Computed values

## α-cristobalite SiO2(101) with 4.9 single silanols per nm², O atom (in CrHO3; bonded to Cr; one of 2 alike) of the adsorbed product of the step O-CrO2Cl* + H2O → O-CrO2(OH)* + HCl (earlier: CrO2Cl2 binds at O-H and loses Cl as HCl), coverage 0.61 per nm²
r²SCAN ΔSCF on r²SCAN+rVV10 geometries results
remark: not checked against measurements; the product may have lower forms
O 1s BE shift, initial-state part (reference: O bonded to Cr in gas-phase CrO2Cl2): -0.90 eV

## fluorinated monoclinic HfO2(001), with 7.6 bridging F per nm², O atom (bonded to O and 2 Hf of the surface) of adsorbed atomic O, coverage 0.95 per nm²
r²SCAN ΔSCF on r²SCAN+rVV10 geometries results
remark: not checked against measurements; one of several forms of this termination; the surface is metastable, as it has a lower form
initial-state component of the O 1s binding energy shift with respect to O coordinated by 2 H atoms in gaseous H2O: 2.25 eV